Simulation summary

r2SCAN+rVV10 run on Ge(100)-(2×1) with coadsorbed OH and H (one pair per dimer, all OH along one edge of the dimer row), gain peak (mostly the antisymmetric C-H stretch of CH3 bonded to N) in the infrared difference spectrum (after less before, reacting groups only, field normal to the surface, 20 cm-1 line width) of the step O-H* + Hf(NEtMe)4 → O-Hf(NEtMe)3* + HNEtMe, 1.3 nm² supercell (remark: not checked against measurements; this method's intensities are noisy on Si and Ge, and weak ones by twofold or more; the product may have lower forms) finished: increase in infrared intensity per cell (equivalent single line of the same height) = 21 km/mol
ωB97M-V//PBE0-D3(BJ) run on gas-phase reaction ScEt3 + NH3 → ScEt2(NH2) + C2H6 (remark: not checked against measurements; the reactants first form a complex; the barrier from the reactants' complex may be much higher) finished: ΔH‡ (298 K), one step, relative to separated reactants = -40.8 kJ/mol, ΔG^‡ at 298 K, 1 bar for one step, referenced to isolated reactants = 5 kJ/mol, ΔG^‡ at 500 K, 1 bar for one step, referenced to isolated reactants = 36 kJ/mol, ΔG^‡ at 700 K, 1 bar for one step, referenced to isolated reactants = 67 kJ/mol
transition-state theory on r2SCAN+rVV10 run on amorphous HfO2 surface bearing 6.7 OH groups per nm², reaction [CHO2]* + HfCl4 → Cl* + [CHO2]HfCl3* at a full inhibitor layer of HCOOH (bound by HCOOH + OH* → CHO2* + H2O; 6.7 per nm²), 1.19 nm² slab cell, gas phase at 10 Pa (remark: not checked against measurements; from a constrained structure, not a true saddle; one patch of a glass that a learned potential made; the constraint may raise the top; the top lies beyond the product, and no barrier on the way was located; with estimated vibrations) finished: log10 of the forward prefactor in s⁻¹ at 250 °C, with the adsorbed state as the initial state = 13.1
DFT-r2SCAN run on indium arsenide (InAs) (F-43m, #216), shear displacement of 1/6[11-2] across the (111) slip plane, glide set, 3% compressive strain normal to the slip plane, including the work done against the constant normal stress (remark: not checked against measurements) finished: unstable stacking energy, atoms relaxed only perpendicular to the fault plane = 1151 mJ/m², normalized displacement at the GSFE curve maximum, with atoms relaxed only normal to the fault plane = 0.5, maximum restoring stress, relaxation along the plane normal only = 14.95 GPa, GSFE at full slip (normal relaxation only) = 42.0 mJ/m²
HSE06-D3(BJ)//r2SCAN+rVV10 run on H/Si(100)-(2×1) with H-Si-Si-H dimers, etch step H(g) → H (on the site's neighbour Si), with none of the surface's bonds parted (the first reaction of H• near the Si-Si back bond of (*O)(*Si)(*SiH)SiH; O inserted in one of its back bonds), 1.18 nm² supercell (remark: not checked against measurements) finished: product energy minus the sum of the isolated reactant energies = -0.77 eV
DFT-r2SCAN run on wurtzite-structure GaN containing 16.7 at.% magnesium and 16.7 at.% hafnium relative to total cations, (0001) film, in-plane biaxial strain +2%, a single quasi-random Ga32Mg8Hf8N48 configuration (remark: not checked against measurements) finished: kt^2 = 16.1 %
rev-vdW-DF2 run on multilayer WSe2 with 4 layers ordered AbA, BcB, AbA, BaB from the bottom up, stacking listed bottom to top, anions in uppercase (remark: not checked against measurements) finished: lattice constant set equal to that of the freestanding monolayer = 3.299 Å, interlayer binding energy per van der Waals gap = 22.66 meV Å⁻², change in electrostatic potential from the bottom vacuum to the top vacuum = 0.0 mV, out-of-plane polarization P_2D (positive upward) = 0.000 pC/m
PBE0-D3(BJ)//ωB97X-D3(BJ) run on exchange reaction MoCl4(g) + SiH(CH3)3(g) → MoHCl3(g) + SiCl(CH3)3(g) (remark: not checked against measurements) finished: ΔH‡ (298 K, triplet path, vs. separated reactants) = 56.7 kJ/mol